ZrTiTa2Mo6 (Amm2), -1.5% biaxial strain in the (001) plane by r2SCAN → longest distance from Mo to its first shell of neighbours 3.277 Å, strain normal to the (001) plane 1.502 %
orthorhombic ZrMoS4 (Pmmn, #59), uniaxial [100] strain of +3.6% by r²SCAN+D3(BJ) → longest distance from Mo to its first shell of neighbours 2.444 Å, mean transverse strain -1.103 %
orthorhombic HfMoGe (Pnma, #62), +4.5% isotropic strain within the (100) plane by r2SCAN → longest distance from Mo to its first shell of neighbours 2.785 Å, strain normal to the (100) plane -3.450 %
MoSTe (Cm), +3% uniaxial strain along [010] by r²SCAN+D3(BJ) → longest distance from Mo to its first shell of neighbours 2.734 Å, mean transverse strain -0.691 %
orthorhombic BiMoN3 (Cmcm, #63), -3% isotropic strain within the (001) plane by HSE06 → longest distance from Mo to its first shell of neighbours 1.916 Å, strain normal to the (001) plane 1.538 %
tetragonal ScNbMoGa (P4mm, #99), +1% isotropic strain within the (110) plane by r2SCAN (remark: doubtful) → longest distance from Mo to its first shell of neighbours 2.941 Å
orthorhombic MoC (Cmcm, #63) by r2SCAN → longest distance from Mo to its first shell of neighbours 2.145 Å
monoclinic BaSrMo2O8 (Pm, #6), +0.8% isotropic strain within the (100) plane by HSE06 → longest distance from Mo to its first shell of neighbours 1.785 Å, strain normal to the (100) plane -0.886 %
orthorhombic Mn3Mo (Immm, #71), -2.4% isotropic strain within the (001) plane by PBEsol → longest distance from Mo to its first shell of neighbours 2.982 Å, strain normal to the (001) plane 2.509 %
monoclinic InMoO4F (C2/m, #12), pressurized to 1.5 GPa by r2SCAN → longest distance from Mo to its first shell of neighbours 1.760 Å, change in volume -8.337 %
orthorhombic MoPt2 (Immm, #71), uniaxial [010] strain of -1% by r2SCAN → longest distance from Mo to its first shell of neighbours 2.807 Å, mean transverse strain 0.371 %
Mo2TiSi3 (Amm2), +0.75% uniaxial strain along [010] by r2SCAN → longest distance from Mo to its first shell of neighbours 3.236 Å, mean transverse strain -0.165 %
monoclinic SnMo2S5Se (Cm, #8), -2% isotropic strain within the (001) plane by r²SCAN+rVV10 → longest distance from Mo to its first shell of neighbours 2.788 Å, strain normal to the (001) plane 1.350 %
β-HfMo2O8 (C2/c, #15), uniaxial [100] strain of +3% by HSE06 → longest distance from Mo to its first shell of neighbours 2.051 Å, mean transverse strain -1.416 %
orthorhombic Ta7Mo (Cmmm, #65) by r2SCAN → longest distance from Mo to its first shell of neighbours 2.791 Å
AuCd-type MoPt by r2SCAN → longest distance from Mo to its first shell of neighbours 2.832 Å